Simulation summary

DFT-HSE06 gives Pt on Ge's site in Ge4SeS3 in P-1 (an ordered alloy, on the 2i site with 2 S + 1 Se neighbours at a mean 2.48 Å) (remark: spin-orbit coupling matters here, and is left out; less sure for a partly filled d or f shell; a charge may not be stable) a donor level (+/0) above E_v of 0.05 eV and a donor level (+/0) below E_c of 1.58 eV. DFT-HSE06 gives an antimony-on-lanthanum substitution in hexagonal La2O3 in P-3m1 (total magnetic moment 1 μB for q = -1 and 0 μB for q = -2, metastable configuration at q = -2) (remark: one charge is never the lowest (negative U)) a double acceptor level (-/2-) above E_v of 3.71 eV and a double acceptor level (-/2-) below E_c of 1.53 eV. DD-RSH-CAM gives a silicon-on-zinc substitution in cubic MgZn3Se4 in P-43m (ordered phase of the alloy) a transition level (2+/0) above E_v of 2.26 eV and a transition level (2+/0) below E_c of 1.11 eV. DD-RSH-CAM gives a palladium-on-germanium substitution in α-GeSe in Pnma (remark: less sure for a partly filled d or f shell) an acceptor level (0/-) above E_v of 0.51 eV, an acceptor level (0/-) below E_c of 0.79 eV, a double acceptor level (-/2-) above E_v of 0.93 eV and a double acceptor level (-/2-) below E_c of 0.37 eV. DD-r2SCAN gives a nitrogen-on-oxygen substitution in theta-Al2O3 (on O bonded to 3 Al at 1.79 Å on average, magnetization 0 μB per cell at charge +1 and 1 μB per cell at charge 0) a donor level (+/0) above E_v of 2.12 eV and a donor level (+/0) below E_c of 6.53 eV. DFT-r2SCAN predicts that an added Sr atom in a-Si:H (H content 10 at.%) (averaged over the lowest-energy site in each cell) (remark: not checked against measurements; a learned potential made the glass; a charge between them is left out, as it didn't stay on the guest) has a transition level (2+/0) above E_v of 0.55 eV. r2SCAN+rVV10 on r2SCAN geometries predicts that an extra Ir atom in borosilicate glass with four B to 15 Si (averaged over the lowest-energy site in each cell) (remark: not checked against measurements; the glass is a bond-switching model) has a double donor level (2+/+) above E_v of 1.11 eV, a donor level (+/0) above E_v of 2.16 eV and an acceptor level (0/-) above E_v of 4.19 eV. DFT-HSE06 predicts that the titanium–fluorine complex (Ti_Hf–F_O) in zircon-type HfSiO4 (lowest-energy configuration for each charge state) (remark: not checked against measurements) has an acceptor level (0/-) above E_v of 5.81 eV, a shift per unit pressure of the (0/-1) defect level measured from the valence band edge, E_T − E_V of 42 meV/GPa and a d(E_C − E_T)/dp, 0/-1 level of -18 meV/GPa. DFT-r2SCAN predicts that a nickel-on-yttrium substitution in cubic Y2O3 (Y site in a shell of 6 O, mean radius 2.28 Å, charge states -1 and -2 with net moments of 2 μB and 1 μB respectively, the -1 state being metastable) (remark: this method missed its lab check) has a double acceptor level (-/2-) above E_v of 3.59 eV and a double acceptor level (-/2-) below E_c of 1.08 eV. DFT-HSE06 predicts that the yttrium–gallium complex (Y_Zr–Ga_Hf) in HfZrO4 in Pc (atomically ordered alloy, global-minimum geometry for each charge state q) (remark: the pair may not be bound; its two charges lie on unlike sites or axes; not checked against measurements) has a transition level (0/2-) above E_v of 1.39 eV, a shift per unit pressure of the (0/-2) defect level measured from the valence band edge, E_T − E_V of -6 meV/GPa and a d(E_C − E_T)/dp, 0/-2 level of 17 meV/GPa. DD-RSH-CAM predicts that a silicon-on-aluminum substitution in tetragonal InAlP2 in P-4m2 (remark: this method missed its lab check) has a donor level (+/0) above E_v of 2.32 eV and a donor level (+/0) below E_c of 0.05 eV. DD-r2SCAN gives the yttrium–fluorine complex (Y_Hf–F_O) in orthorhombic HfO2 in Pca2_1 (lowest-energy configuration for each charge state) (remark: not checked against measurements) a transition level (0/2-) above E_v of 6.15 eV, a shift per unit pressure of the (0/-2) defect level measured from the valence band edge, E_T − E_V of 14 meV/GPa and a d(E_C − E_T)/dp, 0/-2 level of -3 meV/GPa. DFT-r2SCAN predicts that the silicon–boron complex (Si_N–B_Si) in beta-Si3N4 (N site in a shell of 3 Si, mean radius 1.73 Å, charge states -1 and -2 with net moments of 1 μB and 0 μB respectively, the -2 state being metastable) (remark: one charge is never the lowest (negative U); the same atoms are lower as another defect; this method missed its lab check) has a double acceptor level (-/2-) above E_v of 4.39 eV and a double acceptor level (-/2-) below E_c of 0.60 eV. DFT-HSE06 gives a silver interstitial defect in B3 AlSb (remark: a lower state may be missing; spin-orbit coupling matters here, and is left out; less sure for a partly filled d or f shell; a charge may not be stable; this method missed its lab check) a donor level (+/0) above E_v of 1.36 eV and a donor level (+/0) below E_c of 0.39 eV. DD-RSH-CAM gives a fluorine-on-tellurium substitution in cubic Mg3CdTe4 in P-43m (ordered phase of the alloy) (remark: spin-orbit coupling matters here, and is left out; this method missed its lab check) a transition level (+/-) above E_v of 2.27 eV and a transition level (+/-) below E_c of 1.09 eV. r2SCAN+rVV10 + spin-orbit coupling predicts that a vacancy of Mo beside O on Te's site in free-standing monolayer 2H-MoTe2 (remark: such values missed their lab check) has a donor level (+/0) above E_v of -0.10 eV, a donor level (+/0) below E_c of 1.13 eV, a (+1/0) charge transition level relative to the vacuum level of -5.04 eV, an acceptor level (0/-) above E_v of 0.56 eV, an acceptor level (0/-) below E_c of 0.47 eV and a (0/-1) charge transition level relative to the vacuum level of -4.38 eV. PBEsol on r2SCAN geometries gives interstitial Pt in amorphous Al2O3 (averaged over the lowest-energy site in each cell) (remark: not checked against measurements; a learned potential made the glass) a transition level (2+/0) above E_v of 1.33 eV and an acceptor level (0/-) above E_v of 3.41 eV. DD-r2SCAN gives S on Ge's site next to Sn on Ge's site in diamond-cubic Ge in Fd-3m (net spin 1 μB at charge +1 and 0 μB at charge 0) (remark: it has rearranged away from the named sites) a donor level (+/0) above E_v of 0.45 eV and a donor level (+/0) below E_c of 0.26 eV. HISS gives a vacancy of C next to interstitial H in 4H-SiC in P63mc (on the hexagonal site of C, net spin 0 μB at charge +3 and 1 μB at charge +2, in a metastable form at charge +3) (remark: one charge is never the lowest (negative U); this method missed its lab check) a triple donor level (3+/2+) above E_v of 1.18 eV and a triple donor level (3+/2+) below E_c of 2.50 eV. HISS predicts that the vacancy–hafnium complex (V_Ga–Hf_In) in monoclinic InGaZnO4 in P2/m (cation-ordered model, 6-fold O-coordinated In site, mean neighbour distance 2.19 Å, spin moment 3 μB at charge +3 and 2 μB at charge +2) (remark: the same atoms are lower as another defect; the spin is unsure; an unsure charge correction; this method missed its lab check) has a triple donor level (3+/2+) above E_v of 1.04 eV and a triple donor level (3+/2+) below E_c of 3.00 eV. DFT-r2SCAN predicts that the vacancy–beryllium complex (V_Sb–Be_Ga) in zinc-blende GaSb in F-43m (lowest-energy configuration for each charge state) (remark: one charge would lose its carrier to a band; not checked against measurements) has a transition level (2+/0) above E_v of -0.15 eV, a shift per unit pressure of the (+2/0) defect level measured from the valence band edge, E_T − E_V of -131 meV/GPa and a d(E_C − E_T)/dp, +2/0 level of 272 meV/GPa. DFT-HSE06 predicts that a copper-on-silicon substitution in zircon (ZrSiO4) (remark: less sure for a partly filled d or f shell; the host's gap may be too narrow; this method missed its lab check) has a donor level (+/0) above E_v of 0.50 eV, a donor level (+/0) below E_c of 5.96 eV, an acceptor level (0/-) above E_v of 1.16 eV, an acceptor level (0/-) below E_c of 5.30 eV, a double acceptor level (-/2-) above E_v of 2.60 eV and a double acceptor level (-/2-) below E_c of 3.86 eV. HISS predicts that a mercury-on-gallium substitution in zinc-blende GaP (spin magnetic moments of 1 and 0 μB in charge states 0 and -1, respectively) (remark: this method missed its lab check) has an acceptor level (0/-) above E_v of 0.22 eV and an acceptor level (0/-) below E_c of 2.32 eV. dielectric-dependent range-separated hybrid r2SCAN gives Pd adsorbed on free-standing monolayer 1T-ZrS2 (remark: depends on the cell's size; the defect holds the carrier little better than the perfect sheet does; such values missed their lab check) a double donor level (2+/+) above E_v of 0.29 eV, a double donor level (2+/+) below E_c of 2.56 eV and a (+2/+1) charge transition level relative to the vacuum level of -7.21 eV. DFT-HSE06 gives H on As's site in InAl3As4 in P-43m (an ordered alloy) (remark: a charge may not be stable) an acceptor level (0/-) above E_v of 1.56 eV, an acceptor level (0/-) below E_c of 0.59 eV, a double acceptor level (-/2-) above E_v of 1.75 eV and a double acceptor level (-/2-) below E_c of 0.40 eV. DFT-HSE06 predicts that Al on Si's site next to Zr on Si's site in alpha-quartz SiO2 in P3221 (net spin 2 μB at charge +1 and 1 μB at charge 0, in a metastable form at charge 0) (remark: it has rearranged away from the named sites; the same atoms are lower as another defect) has a donor level (+/0) above E_v of 0.28 eV and a donor level (+/0) below E_c of 7.54 eV. HSE06 on r2SCAN geometries gives interstitial Ga in amorphous HfO2 (averaged over the lowest-energy site in each cell) (remark: not checked against measurements; a learned potential made the glass) a transition level (3+/+) above E_v of 3.63 eV. G0W0 from r2SCAN + r2SCAN relaxation energies predicts that Ru on Si's site in Si2CN4 in Aea2 (remark: less sure for a partly filled d or f shell; the host's gap may be too narrow; not converged with the cell's size; not checked against measurements) has a donor level (+/0) above E_v of 2.00 eV and an acceptor level (0/-) above E_v of 3.41 eV. DD-RSH-CAM gives Ce on Al's site in InAl7N8 in Cm (an ordered alloy, on the 2a site with 4 N neighbours at a mean 1.91 Å) (remark: less sure for a partly filled d or f shell; not checked against measurements) a donor level (+/0) above E_v of 2.85 eV and a donor level (+/0) below E_c of 2.37 eV. rev-vdW-DF2 predicts that Ag_Pd point defect in a free-standing Cairo-pentagonal PdS2 monolayer (remark: such values missed their lab check) has a donor level (+/0) above E_v of -0.04 eV, a donor level (+/0) below E_c of 1.34 eV, a (+1/0) charge transition level relative to the vacuum level of -5.82 eV, an acceptor level (0/-) above E_v of 1.30 eV, an acceptor level (0/-) below E_c of 0.00 eV and a (0/-1) charge transition level relative to the vacuum level of -4.48 eV. DD-RSH-CAM predicts that a rhodium-on-scandium substitution in cubic Sc2O3 (site 8a, first coordination shell 6 × O, average site–O distance 2.12 Å) (remark: less sure for a partly filled d or f shell; the carriers may be the host's own; a charge may not be stable; the host's gap may be too wide) has a transition level (4+/2+) above E_v of 0.74 eV and a transition level (4+/2+) below E_c of 6.53 eV. r2SCAN+rVV10 + spin-orbit coupling gives N adsorbed on free-standing monolayer 1T-ZrSe2 (remark: the same atoms are lower as another defect; such values missed their lab check) a donor level (+/0) above E_v of 0.06 eV, a donor level (+/0) below E_c of 0.62 eV and a (+1/0) charge transition level relative to the vacuum level of -5.77 eV.